According to GGA-PBEsol, Ba₂HfZrO₆ [P4/mmm] (under uniaxial strain of -0.5% in the [110] direction) has a computed band gap of 3.28 eV.